Simulation summary

| crystal | space group | method | remark | result |
|---|---|---|---|---|
| trigonal Mg₂Zr₂N | P-3m1 | vdW-DF-cx | - | E_f -0.81 eV atom⁻¹ |
| trigonal TaNiB | P-3m1 | r²SCAN | - | shear modulus μ 85 GPa; E 224 GPa |
| film of LiBr(100) on BaTe(100) | - | r²SCAN+rVV10 with HSE06 band edges | - | valence band step from BaTe to LiBr -1.92 eV; conduction band step from BaTe to LiBr 2.17 eV |
| film of hexagonal BN(0001) on CdCl₂(0001) | - | r²SCAN+rVV10 with HSE06 band edges | - | valence band step from CdCl₂ to BN 2.05 eV; conduction band step from CdCl₂ to BN 2.71 eV |
| Au(111) deposited on MgO(100), fit 2 | - | r²SCAN+rVV10 | - | smallest cross-interface atomic separation 2.91 angstrom; interface dipole 1.23 eV |
| I41/amd TaBO4(110) on Pnma MoO3(100) | - | r²SCAN+rVV10 with HSE06 band edges | - | valence band step from MoO₃ to TaBO₄ 0.257 eV; conduction band step from MoO₃ to TaBO₄ 2.35 eV |
| Pnma YAlO3(100) on Cmc21 Si2N2O(110) | - | r²SCAN+rVV10 with HSE06 band edges | - | valence band step from Si₂N₂O to YAlO₃ -0.474 eV; conduction band step from Si₂N₂O to YAlO₃ 0.231 eV |
| film of MgF₂(100) on Mg₂NF(001) | - | r²SCAN+rVV10 with HSE06 band edges | - | valence band step from Mg₂NF to MgF₂ -4.95 eV; conduction band step from Mg₂NF to MgF₂ 1.00 eV |
| film of PrOI(001) on MgO(100) | - | r²SCAN+rVV10 with HSE06 band edges | 4f levels left out | valence band step from MgO to PrOI -0.580 eV; conduction band step from MgO to PrOI -2.95 eV |
| Fm-3m LiBr(100) on I41/a CaMoO4(001) | - | r²SCAN+rVV10 | - | work of separation per unit area 0.653 J m-2; smallest cross-interface atomic separation 2.03 angstrom; interface dipole 0.252 eV |
| Pt(110) deposited on Bi₂Sn₂O₇(110) | - | r²SCAN+rVV10 | this method failed a lab check: work of separation | work of separation per unit area 1.05 J m-2 |
| tetragonal HgTh₆Te₅ | P4/mmm | r²SCAN+rVV10 | - | E_f -1.04 eV atom⁻¹ |
| SrNiF₆(11-20) deposited on monoclinic Ga₂O₃(100) | - | r²SCAN+rVV10 | - | work of separation per unit area 0.380 J m-2; smallest cross-interface atomic separation 2.30 angstrom; interface dipole 0.383 eV |
| Fd-3m TiW(100) [bcc (100)] on Ia-3 In2O3(100) | - | r²SCAN+rVV10 with HSE06 band edges | this method failed a lab check: a barrier's change between two metals on one substrate | Schottky barrier to the conduction band -0.773 eV; Schottky barrier to the valence band 3.38 eV |
| Cmcm Pd3Te2(110) on R3m MoS2(0001) | - | r²SCAN+rVV10 | - | smallest cross-interface atomic separation 2.44 angstrom; interface dipole 0.158 eV |
| Tl7CaCd12Te8F17 | Imm2 | r²SCAN+rVV10 | - | E_f -1.71 eV atom⁻¹ |